Simulation summary

Formula; Symmetry; System; Method; Remark; Traction at a rigid opening displacement of 1.05 Å [GPa]; Traction at a rigid opening displacement of 1.4 Å [GPa]; Traction at a rigid opening displacement of 1.9 Å [GPa]; Traction at a rigid opening displacement of 2.6 Å [GPa]; Traction at a rigid opening displacement of 3.6 Å [GPa]
Si; Fd-3m; cleavage on the (211) plane, a cut that shares one atomic plane's atoms between the two sides; DFT-r2SCAN; this cut was chosen for its relaxed work, and a flat one may break fewer bonds; 23.4; 17.4; 7.66; 4.22; 1.01